Calculated properties

With OFR2, we obtain for ordered CaNiSi$_{0.75}$Ge$_{0.25}$ [R3, no. 146] (under biaxial strain of +4.5% in the (0001) plane) a density of states within about 0.4 eV of the Fermi level of 0.412 states/eV per atom.
Calculations on ScInTe$_{3}$ [Cmc2$_{1}$, no. 36] with evGW0@r2SCAN yield a computed band gap of 1.68 eV.
Calculations on TiTa2Mo [Fm-3m] with DFT (r2SCAN) yield a density of 12.33 g/cm³, a mean distance to the nearest neighbour of 2.807 Å, a lattice constant a of 6.483 Å and a shortest distance from Mo to another atom of 2.807 Å.
Calculations on KYbBr$_{3}$ [Pm-3m, no. 221] (under biaxial strain of +0.75% in the (111) plane) with DFT (r2SCAN) yield a mean electron effective mass of 0.38 m_e.
With hybrid DFT (HSE06), we obtain for Sr2AsBr [R-3m] (on the lattice of Sr2AsCl) a mean distance to the nearest neighbour of 3.101 Å and a mean distance from the Br site to its 6 nearest neighbours of 3.305 Å.
With GAM, we obtain for CaLaCuSSe$_{2}$ [Cmcm, no. 63] a volume of 25.4 Å³/atom.
With r2SCAN+rVV10, we obtain for Mg$_{2}$Cd$_{5}$Te$_{7}$ [R3m, no. 160] a computed band gap of 1.45 eV.
Calculations on HP1-SiS$_{2}$ (-2.4% [001] uniaxial strain) with BEEF-vdW yield a hole mass (harmonic mean over directions) of 1.778 m_e, an energy relative to the unstrained cell of 2.401 meV/atom and a uniaxial stress, positive in tension of -1.179 GPa.
Calculations on Ag$_{4}$Ir$_{5}$ [I4/mmm, no. 139] with DFT (r2SCAN) yield a computed band gap of 0.00 eV.
With hybrid DFT (HSE06), we obtain for Ba$_{2}$Pd$_{2}$Ag [C2/c, no. 15] a computed band gap of 0.00 eV.
With SCAN+rVV10, we obtain for cubic perovskite PbZrO$_{3}$ an onset of strong absorption (10 per μm) of 3.506 eV, a reflectance at 589 nm of 20.96 %, a refractive index at 589 nm of 2.689, an extinction coefficient at 589 nm of 0.000, a refractive index at 193 nm of 2.410 and an extinction coefficient at 193 nm of 2.113. Experimentally, PbZrO3 (Pbam) has a refractive index of 2.2 (at 589 nm, greatest principal value).
With BLYP, we obtain for NaLiAgF$_{6}$ [P-31c, no. 163] (remark: doubtful: it includes the strain energy of another functional's geometry) a formation energy of -2.00 eV/atom.
With hybrid DFT (HSE06), we obtain for NiAg$_{2}$CuSn$_{4}$ [C2/m, no. 12] a computed band gap of 0.00 eV.
Calculations on Ba3Ga3Si2SbO14 [P321] with hybrid DFT (HSE06) yield a density of 5.206 g/cm³, a mean distance to the nearest neighbour of 1.859 Å, a lattice constant a of 8.517 Å, a lattice constant c of 5.194 Å and a mean distance from the Ba site to its 8 nearest neighbours of 2.799 Å.
With DFT (r2SCAN), we obtain for ScCuSSe [C2/m] a volume of 19.6 Å³/atom.
Calculations on PbNiO3 [Pm-3m] with MN15-L yield a density of states within about 0.2 eV of the Fermi level of 0.600 states/eV per atom.
With MACE-MPA-0 (machine-learned potential), we obtain for Nb$_{8}$Re [I4/mmm, no. 139] (remark: without LO-TO splitting) a highest zone-center phonon frequency of 222 cm-1.
Calculations on Ti5W4Ir [P4/mmm] with hybrid DFT (HSE06) yield a volume of 15.5 Å³/atom.
With DFT (r2SCAN), we obtain for YRuIr [Imma, no. 74] (under biaxial strain of -2.4% in the (001) plane) a longest distance from Ru to its first shell of neighbours of 2.689 Å and a strain normal to the (001) plane of 3.363 %.
Calculations on Mo$_{3}$CrAl$_{2}$C$_{2}$ [P3m1, no. 156] with DFT (r2SCAN) yield a lattice constant a of 2.969 Å, a lattice constant c of 13.28 Å, a density of 6.841 g/cm³, a mean distance to the nearest neighbour of 2.231 Å, a shortest distance from C to its first shell of neighbours of 1.981 Å and a longest distance from C to its first shell of neighbours of 2.117 Å.
Calculations on Ti$_{4}$CdAg [Pmmn, no. 59] with MACE-MPA-0 (machine-learned potential) yield a lowest optical phonon at the zone centre (negative if imaginary) of 61.27 cm⁻¹.
With DFT (LDA), we obtain for CuIn$_{3}$As$_{2}$Se$_{2}$ [P-4m2, no. 115] a computed band gap of 0.00 eV.
Calculations on Al$_{2}$CoCu$_{2}$ [I4/mmm, no. 139] with MACE-MPA-0 (machine-learned potential) yield an elastic constant C44 of 111.5 GPa, a Poisson's ratio (Hill average) of 0.291, a longitudinal speed of sound in a polycrystal of 6.188 km/s, a transverse speed of sound in a polycrystal of 3.361 km/s and an elastic Debye temperature of 485.1 K.
With RPA@PBEsol, we obtain for V$_{2}$CrB$_{6}$ [P6/mmm, no. 191] (remark: doubtful: it includes the strain energy of another functional's geometry) a formation energy of -0.58 eV/atom.